Simulation summary

We ran r²SCAN+rVV10//rev-vdW-DF2 on the loss of one H atom from adsorbed CCCHO to the Ru(10-15) surface, leaving CCCO* and H* (remark: not checked against measurements) and found that its reaction energy for separately adsorbed reactants and products is -0.09 eV. When the reaction Cu(acac)* + H* → Cu* + Hacac* on Al-terminated θ-CuAl2(001) (Hacac: acetylacetone (enol), acac: acetylacetonate) is calculated with RPBE//rev-vdW-DF2 (remark: this method puts whole depositions too far uphill; the surface itself rearranges), the reaction energy for separately adsorbed reactants and products is 0.51 eV. When the reaction CH3C(CH2)(CH3)N* → CH3C(CH3)N* + CH2* on Mo(110) is calculated with rev-vdW-DF2 (remark: not checked against measurements), the reaction energy for separately adsorbed reactants and products is -0.21 eV. We ran r²SCAN+rVV10//rev-vdW-DF2 on the reaction TaH2(Cp)* → TaH(Cp)* + H* on Si-terminated TaSi2(10-12) (remark: this method puts whole depositions too far uphill; the surface itself rearranges) and found that its reaction energy for separately adsorbed reactants and products is -0.25 eV. We ran RPBE//rev-vdW-DF2 on H atom transfer from adsorbed SiHCl2 to the Si-terminated CoSi2(111) surface, leaving SiCl2* (remark: not checked against measurements) and found that its reaction energy for separately adsorbed reactants and products is -0.21 eV. When the reaction NH2* + aniline → NHPh* + NH3 on AlN(0001) with 0.75 ML NH2 + 0.25 ML NH3 on the surface Al atoms (in-plane cell area 1.00 nm²) is calculated with rev-vdW-DF2//r²SCAN+rVV10 (remark: not checked against measurements; the polar slab has an unscreened field), the reaction energy from the separated reactants to the adsorbed products is 0.09 eV. We ran rev-vdW-DF2 on the reaction SiFI* → SiF* + I* on Ni-terminated δ-Ni2Si(100) (axes b < a < c) (remark: not checked against measurements; an adsorbate has partly split) and found that its reaction energy for separately adsorbed reactants and products is -0.22 eV. When the reaction SiH2SiH2* → 2 SiH2* on Ru/Si-terminated CsCl-type RuSi(110) is calculated with RPBE//rev-vdW-DF2 (remark: not checked against measurements; a bond is so stretched that an adsorbate may be little more than its pieces), the reaction energy for separately adsorbed reactants and products is 0.28 eV. When H2O* + Cl* → HCl* + OH* over Rh(111) at an Cl precoverage of 6.0 per nm² (slab cell with a surface area of 1.01 nm²) is calculated with r²SCAN+rVV10//rev-vdW-DF2 (remark: not checked against measurements; the slab's lower magnetic state isn't used), the reaction energy for separately adsorbed reactants and products is 1.36 eV. We ran optB88-vdW//rev-vdW-DF2 on the reaction BH3* + F* → BH2* + HF* on W(110) (remark: not checked against measurements) and found that its reaction energy for separately adsorbed reactants and products is 1.46 eV. When the reaction Co(CH3N(CH3)CH2CHN(CH3)CH3)Cl* → Co(CH3N(CH3)CH2CHN(CH3)CH3)* + Cl* on Co(0001) is calculated with RPBE//rev-vdW-DF2 (remark: this method puts whole depositions too far uphill), the reaction energy for separately adsorbed reactants and products is -0.15 eV. We ran rev-vdW-DF2 on H atom transfer from adsorbed CH3OH to the Si-terminated NbSi2(10-12) surface, leaving CH3O* (remark: not checked against measurements) and found that its reaction energy for separately adsorbed reactants and products is -1.30 eV. When the ligand transfer F* + Hhfac → hfac* + HF, which hands hfac to a top Y atom (originally bonded to 8 F) on YF3 surface with (010) orientation (1.66 nm² slab cell) is calculated with r²SCAN+rVV10 (remark: not checked against measurements; the product has a lower form), the reaction energy from the separated reactants to the separated products is 0.16 eV and the product desorption energy is 0.86 eV. We ran r²SCAN+rVV10 on the reaction O-H* + Ru(tmm)(CO)3 → O-Ru(CO)3(tmm·H)* (Ru(tmm)(CO)3 = tricarbonyl(trimethylenemethane)ruthenium) on amorphous Al2O3 surface with an OH density of 7.2 nm⁻² (in-plane cell area 1.11 nm²) (remark: not checked against measurements; one patch of a glass that a learned potential made; the slab has a lower form) and found that its reaction energy from the separated reactants to the adsorbed products is -0.45 eV. We ran rev-vdW-DF2//r²SCAN+rVV10 on the reaction [C4H9S]* + Hf(OtBu)4 → OtBu* + [C4H9S]Hf(OtBu)3* (Hf(OtBu)4 = tetrakis(tert-butoxo)hafnium) at a full inhibitor layer of butanethiol (bound by BuSH → C4H9S* + ½ H2; 6.1 per nm²), less one molecule per cell, on clean Cu(111) surface (in-plane cell area 1.48 nm²) (remark: not checked against measurements; a product has no bond to the surface, and might desorb; a surface atom is drawn up, over an unknown barrier; the separated products may be too high) and found that its reaction energy from the separated reactants to the separated products is 3.98 eV. We ran r²SCAN+rVV10//rev-vdW-DF2 on the reaction IrO(EtCp)* → IrO* + (EtCp)* on Ir(111) (remark: this method puts whole depositions too far uphill) and found that its reaction energy for separately adsorbed reactants and products is -0.67 eV.